Crystal  Method  in-plane misfit strain with respect to fcc (110) of the same atomic volume (positive in tension) [%]
Co on Pt(110) in pseudomorphic registry  r2SCAN+rVV10  12.8